Simulation summary

According to phonons alone in r2SCAN, at 300 K, orthorhombic Ti₂GeSi₃ (space group No. 59) has a mean free path of electrons at 300 K in r2SCAN, with any correction for spin-orbit coupling of 13.9 nm and a phonon-limited resistivity at 300 K in r2SCAN, with any correction for spin-orbit coupling of 19.71 μΩ cm.
According to phonons alone in r2SCAN, at 300 K, orthorhombic La₄As₃Se (space group No. 65) has a mean free path of electrons at 300 K in r2SCAN, with any correction for spin-orbit coupling of 12.9 nm and a phonon-limited resistivity at 300 K in r2SCAN, with any correction for spin-orbit coupling of 24.22 μΩ cm.
According to the Boltzmann equation for a metal (on r2SCAN's electron-phonon coupling, with PBEsol's spin-orbit correction), B1 HfN has a mean free path of electrons at 300 K in r2SCAN, with any correction for spin-orbit coupling of 4.3 nm, a phonon-limited resistivity at 300 K in r2SCAN, with any correction for spin-orbit coupling of 16.33 μΩ cm, a resistivity at 300 K of a square wire 8 nm wide in r2SCAN, with any correction for spin-orbit coupling of 22.7 μΩ cm, a Drude lifetime of the electrons at 300 K in r2SCAN, with any correction for spin-orbit coupling of 3.6 fs, a ratio of the highest to the lowest resistivity by direction in r2SCAN, with any correction for spin-orbit coupling of 1.00 and a phonon-limited resistivity at 300 K along the best direction in r2SCAN, with any correction for spin-orbit coupling of 16.33 μΩ cm.
According to the Boltzmann equation for a metal (on r2SCAN's electron-phonon coupling, with PBEsol's spin-orbit correction), cubic CuPt₇ (space group No. 225) has a mean free path of electrons at 300 K in r2SCAN, with any correction for spin-orbit coupling of 5.3 nm, a phonon-limited resistivity at 300 K in r2SCAN, with any correction for spin-orbit coupling of 14.22 μΩ cm, a resistivity at 300 K of a square wire 8 nm wide in r2SCAN, with any correction for spin-orbit coupling of 22.4 μΩ cm, a Drude lifetime of the electrons at 300 K of 9.2 fs, a ratio of the highest to the lowest resistivity by direction in r2SCAN, with any correction for spin-orbit coupling of 1.00 and a phonon-limited resistivity at 300 K along the best direction in r2SCAN, with any correction for spin-orbit coupling of 14.22 μΩ cm.
At the phonons alone in r2SCAN, at 300 K level, Ti4SiN3 (space group P63/mmc) shows a mean free path of electrons at 300 K in r2SCAN, with any correction for spin-orbit coupling of 3.4 nm and a phonon-limited resistivity at 300 K of 36.89 μΩ cm.
At the the Boltzmann equation for a metal (on r2SCAN's electron-phonon coupling, with PBEsol's spin-orbit correction) level, monoclinic PdGeTe₄ (space group No. 10) shows a mean free path of electrons at 300 K in r2SCAN, with any correction for spin-orbit coupling of 5.3 nm, a phonon-limited resistivity at 300 K in r2SCAN, with any correction for spin-orbit coupling of 31.64 μΩ cm, a resistivity at 300 K of a square wire 8 nm wide in r2SCAN, with any correction for spin-orbit coupling of 45.4 μΩ cm, a Drude lifetime of the electrons at 300 K in r2SCAN, with any correction for spin-orbit coupling of 6.1 fs, a ratio of the highest to the lowest resistivity by direction of 1.33 and a phonon-limited resistivity at 300 K along the best direction of 26.58 μΩ cm.
According to the Boltzmann equation for a metal (on r2SCAN's electron-phonon coupling, with PBEsol's spin-orbit correction), Y3SnC (space group Pm-3m) has a mean free path of electrons at 300 K in r2SCAN, with any correction for spin-orbit coupling of 7.0 nm, a phonon-limited resistivity at 300 K in r2SCAN, with any correction for spin-orbit coupling of 33.79 μΩ cm, a resistivity at 300 K of a square wire 8 nm wide in r2SCAN, with any correction for spin-orbit coupling of 69.5 μΩ cm, a Drude lifetime of the electrons at 300 K in r2SCAN, with any correction for spin-orbit coupling of 14.8 fs, a ratio of the highest to the lowest resistivity by direction of 1.00 and a phonon-limited resistivity at 300 K along the best direction of 33.79 μΩ cm.
At the phonons alone in r2SCAN, at 300 K level, B2 RuGa (space group Pm-3m) shows a mean free path of electrons at 300 K in r2SCAN, with any correction for spin-orbit coupling of 6.0 nm and a phonon-limited resistivity at 300 K in r2SCAN, with any correction for spin-orbit coupling of 10.50 μΩ cm.
At the the Boltzmann equation for a metal (on r2SCAN's electron-phonon coupling, with PBEsol's spin-orbit correction) level, rock-salt ScSb (space group Fm-3m) shows a mean free path of electrons at 300 K in r2SCAN, with any correction for spin-orbit coupling of 28.2 nm, a phonon-limited resistivity at 300 K in r2SCAN, with any correction for spin-orbit coupling of 17.90 μΩ cm, a resistivity at 300 K of a square wire 8 nm wide in r2SCAN, with any correction for spin-orbit coupling of 65.5 μΩ cm, a Drude lifetime of the electrons at 300 K of 41.0 fs, a ratio of the highest to the lowest resistivity by direction in r2SCAN, with any correction for spin-orbit coupling of 1.00 and a phonon-limited resistivity at 300 K along the best direction in r2SCAN, with any correction for spin-orbit coupling of 17.90 μΩ cm.
According to the Boltzmann equation for a metal (on r2SCAN's electron-phonon coupling, with PBEsol's spin-orbit correction), HfIrSi (space group Pnma) has a mean free path of electrons at 300 K in r2SCAN, with any correction for spin-orbit coupling of 1.6 nm, a phonon-limited resistivity at 300 K of 141.29 μΩ cm, a resistivity at 300 K of a square wire 8 nm wide in r2SCAN, with any correction for spin-orbit coupling of 133.2 μΩ cm, a Drude lifetime of the electrons at 300 K in r2SCAN, with any correction for spin-orbit coupling of 5.0 fs, a ratio of the highest to the lowest resistivity by direction in r2SCAN, with any correction for spin-orbit coupling of 1.43 and a phonon-limited resistivity at 300 K along the best direction in r2SCAN, with any correction for spin-orbit coupling of 118.54 μΩ cm.
At the phonons alone in r2SCAN, at 300 K level, Ca2AgSi3 (space group Fmmm) shows a mean free path of electrons at 300 K in r2SCAN, with any correction for spin-orbit coupling of 14.8 nm and a phonon-limited resistivity at 300 K in r2SCAN, with any correction for spin-orbit coupling of 46.50 μΩ cm.
At the the Boltzmann equation for a metal (on r2SCAN's electron-phonon coupling, with PBEsol's spin-orbit correction) level, cubic GaAuLi₂ (space group No. 216) shows a mean free path of electrons at 300 K in r2SCAN, with any correction for spin-orbit coupling of 10.3 nm, a phonon-limited resistivity at 300 K of 9.17 μΩ cm, a resistivity at 300 K of a square wire 8 nm wide in r2SCAN, with any correction for spin-orbit coupling of 20.5 μΩ cm, a Drude lifetime of the electrons at 300 K in r2SCAN, with any correction for spin-orbit coupling of 9.1 fs, a ratio of the highest to the lowest resistivity by direction in r2SCAN, with any correction for spin-orbit coupling of 1.00 and a phonon-limited resistivity at 300 K along the best direction in r2SCAN, with any correction for spin-orbit coupling of 9.17 μΩ cm.
At the phonons alone in r2SCAN, at 300 K level, Sc2ZrN2 (space group Immm) shows a mean free path of electrons at 300 K in r2SCAN, with any correction for spin-orbit coupling of 5.1 nm and a phonon-limited resistivity at 300 K in r2SCAN, with any correction for spin-orbit coupling of 27.56 μΩ cm.
At the the Boltzmann equation for a metal (on r2SCAN's electron-phonon coupling, with PBEsol's spin-orbit correction) level, tetragonal Au₄Ag₂Ca (space group No. 139) shows a mean free path of electrons at 300 K in r2SCAN, with any correction for spin-orbit coupling of 12.0 nm, a phonon-limited resistivity at 300 K in r2SCAN, with any correction for spin-orbit coupling of 12.77 μΩ cm, a resistivity at 300 K of a square wire 8 nm wide in r2SCAN, with any correction for spin-orbit coupling of 29.0 μΩ cm, a Drude lifetime of the electrons at 300 K of 12.3 fs, a ratio of the highest to the lowest resistivity by direction in r2SCAN, with any correction for spin-orbit coupling of 1.31 and a phonon-limited resistivity at 300 K along the best direction in r2SCAN, with any correction for spin-orbit coupling of 11.76 μΩ cm.
According to phonons alone in r2SCAN, at 300 K, rhombohedral Y₄As₃ (space group No. 166) has a mean free path of electrons at 300 K in r2SCAN, with any correction for spin-orbit coupling of 10.3 nm and a phonon-limited resistivity at 300 K of 49.14 μΩ cm.
According to phonons alone in r2SCAN, at 300 K, Cu2Ag3 (space group P4/nmm) has a mean free path of electrons at 300 K in r2SCAN, with any correction for spin-orbit coupling of 32.2 nm and a phonon-limited resistivity at 300 K in r2SCAN, with any correction for spin-orbit coupling of 2.75 μΩ cm.
According to phonons alone in r2SCAN, at 300 K, hexagonal RuO₃ (space group No. 182) has a mean free path of electrons at 300 K in r2SCAN, with any correction for spin-orbit coupling of 7.1 nm and a phonon-limited resistivity at 300 K in r2SCAN, with any correction for spin-orbit coupling of 38.64 μΩ cm.
At the phonons alone in r2SCAN, at 300 K level, monoclinic AgSr₂ (space group No. 12) shows a mean free path of electrons at 300 K in r2SCAN, with any correction for spin-orbit coupling of 10.1 nm and a phonon-limited resistivity at 300 K of 25.58 μΩ cm.
At the phonons alone in r2SCAN, at 300 K level, cubic In₅MgS₈ (space group No. 216) shows a mean free path of electrons at 300 K in r2SCAN, with any correction for spin-orbit coupling of 4.2 nm and a phonon-limited resistivity at 300 K of 97.12 μΩ cm.
According to phonons alone in r2SCAN, at 300 K, hexagonal Ti₅Ge₃ (space group No. 193) has a mean free path of electrons at 300 K in r2SCAN, with any correction for spin-orbit coupling of 4.4 nm and a phonon-limited resistivity at 300 K in r2SCAN, with any correction for spin-orbit coupling of 56.50 μΩ cm.
At the phonons alone in r2SCAN, at 300 K level, orthorhombic CuNi₂Ti (space group No. 59) shows a mean free path of electrons at 300 K in r2SCAN, with any correction for spin-orbit coupling of 9.2 nm and a phonon-limited resistivity at 300 K of 14.13 μΩ cm.
At the the Boltzmann equation for a metal (on r2SCAN's electron-phonon coupling, with PBEsol's spin-orbit correction) level, orthorhombic IrMo₅Ta₆ (space group No. 71) shows a mean free path of electrons at 300 K in r2SCAN, with any correction for spin-orbit coupling of 12.3 nm, a phonon-limited resistivity at 300 K in r2SCAN, with any correction for spin-orbit coupling of 10.24 μΩ cm, a resistivity at 300 K of a square wire 8 nm wide in r2SCAN, with any correction for spin-orbit coupling of 19.8 μΩ cm, a Drude lifetime of the electrons at 300 K of 17.4 fs, a ratio of the highest to the lowest resistivity by direction in r2SCAN, with any correction for spin-orbit coupling of 1.33 and a phonon-limited resistivity at 300 K along the best direction in r2SCAN, with any correction for spin-orbit coupling of 8.83 μΩ cm.
At the phonons alone in r2SCAN, at 300 K level, monoclinic Ti₈C₃N₄ (space group No. 12) shows a mean free path of electrons at 300 K in r2SCAN, with any correction for spin-orbit coupling of 8.6 nm and a phonon-limited resistivity at 300 K in r2SCAN, with any correction for spin-orbit coupling of 22.05 μΩ cm.
At the the Boltzmann equation for a metal (on r2SCAN's electron-phonon coupling, with PBEsol's spin-orbit correction) level, A15 Nb₃Te shows a mean free path of electrons at 300 K in r2SCAN, with any correction for spin-orbit coupling of 4.0 nm, a phonon-limited resistivity at 300 K in r2SCAN, with any correction for spin-orbit coupling of 35.18 μΩ cm, a resistivity at 300 K of a square wire 8 nm wide in r2SCAN, with any correction for spin-orbit coupling of 53.9 μΩ cm, a Drude lifetime of the electrons at 300 K in r2SCAN, with any correction for spin-orbit coupling of 6.8 fs, a ratio of the highest to the lowest resistivity by direction in r2SCAN, with any correction for spin-orbit coupling of 1.00 and a phonon-limited resistivity at 300 K along the best direction in r2SCAN, with any correction for spin-orbit coupling of 35.18 μΩ cm.
At the phonons alone in r2SCAN, at 300 K level, orthorhombic Pd₄Si (space group No. 65) shows a mean free path of electrons at 300 K in r2SCAN, with any correction for spin-orbit coupling of 17.9 nm and a phonon-limited resistivity at 300 K in r2SCAN, with any correction for spin-orbit coupling of 7.08 μΩ cm.
At the the Boltzmann equation for a metal (on r2SCAN's electron-phonon coupling, with PBEsol's spin-orbit correction) level, tetragonal MoHf₂Si₂ (space group No. 127) shows a mean free path of electrons at 300 K in r2SCAN, with any correction for spin-orbit coupling of 7.5 nm, a phonon-limited resistivity at 300 K in r2SCAN, with any correction for spin-orbit coupling of 51.17 μΩ cm, a resistivity at 300 K of a square wire 8 nm wide in r2SCAN, with any correction for spin-orbit coupling of 88.2 μΩ cm, a Drude lifetime of the electrons at 300 K in r2SCAN, with any correction for spin-orbit coupling of 17.6 fs, a ratio of the highest to the lowest resistivity by direction of 1.12 and a phonon-limited resistivity at 300 K along the best direction of 49.30 μΩ cm.
According to the Boltzmann equation for a metal (on r2SCAN's electron-phonon coupling, with PBEsol's spin-orbit correction), D024 HfPt3 (space group P63/mmc) has a mean free path of electrons at 300 K in r2SCAN, with any correction for spin-orbit coupling of 53.8 nm, a phonon-limited resistivity at 300 K in r2SCAN, with any correction for spin-orbit coupling of 21.57 μΩ cm, a resistivity at 300 K of a square wire 8 nm wide in r2SCAN, with any correction for spin-orbit coupling of 63.5 μΩ cm, a Drude lifetime of the electrons at 300 K in r2SCAN, with any correction for spin-orbit coupling of 78.5 fs, a ratio of the highest to the lowest resistivity by direction of 1.69 and a phonon-limited resistivity at 300 K along the best direction of 15.72 μΩ cm.
According to phonons alone in r2SCAN, at 300 K, tetragonal Nb₄N₃ has a mean free path of electrons at 300 K in r2SCAN, with any correction for spin-orbit coupling of 3.4 nm and a phonon-limited resistivity at 300 K in r2SCAN, with any correction for spin-orbit coupling of 35.86 μΩ cm.
At the the Boltzmann equation for a metal (on r2SCAN's electron-phonon coupling, with PBEsol's spin-orbit correction) level, Ti2ReRh (space group Fm-3m) shows a mean free path of electrons at 300 K in r2SCAN, with any correction for spin-orbit coupling of 27.3 nm, a phonon-limited resistivity at 300 K in r2SCAN, with any correction for spin-orbit coupling of 14.59 μΩ cm, a resistivity at 300 K of a square wire 8 nm wide in r2SCAN, with any correction for spin-orbit coupling of 49.3 μΩ cm, a Drude lifetime of the electrons at 300 K in r2SCAN, with any correction for spin-orbit coupling of 50.1 fs, a ratio of the highest to the lowest resistivity by direction in r2SCAN, with any correction for spin-orbit coupling of 1.00 and a phonon-limited resistivity at 300 K along the best direction in r2SCAN, with any correction for spin-orbit coupling of 14.59 μΩ cm.
At the phonons alone in r2SCAN, at 300 K level, Mg2Ag (space group I4/mmm) shows a mean free path of electrons at 300 K in r2SCAN, with any correction for spin-orbit coupling of 26.2 nm and a phonon-limited resistivity at 300 K in r2SCAN, with any correction for spin-orbit coupling of 4.56 μΩ cm.
Experiment gives V2GeC (P63/mmc) a resistivity of 36 μΩ cm (300 K). At the phonons alone in r2SCAN, at 300 K level, hexagonal V₂GeC (space group No. 194) shows a mean free path of electrons at 300 K in r2SCAN, with any correction for spin-orbit coupling of 4.6 nm and a phonon-limited resistivity at 300 K of 28.96 μΩ cm.
At the phonons alone in r2SCAN, at 300 K level, Zr (space group Fm-3m) shows a mean free path of electrons at 300 K in r2SCAN, with any correction for spin-orbit coupling of 2.0 nm and a phonon-limited resistivity at 300 K in r2SCAN, with any correction for spin-orbit coupling of 34.18 μΩ cm.